Calculated properties

1. Si0.5Ge0.5(100)-(2×1), with one Cl on each dimer atom, recoil ejection of SiCl from the surface, kick 25° from the outward normal at a random open azimuth to the group SiCl as a whole, which has 3 Si-Ge bonds to the surface and whose Si lies 2.03 Å below the highest atom, 1.22 nm² cell at 0 K, one trajectory after a recoil of 7.851 eV: r2SCAN molecular dynamics surface-normal KE of SiCl at 12.3 fs 5.50 eV, surface-normal KE of SiCl at 26.2 fs 3.56 eV, surface-normal KE of SiCl at 43.06 fs 2.19 eV, surface-normal KE of SiCl at 63.68 fs 1.83 eV, surface-normal KE of SiCl at 86.32 fs 1.54 eV, surface-normal KE of SiCl at 109.57 fs 1.29 eV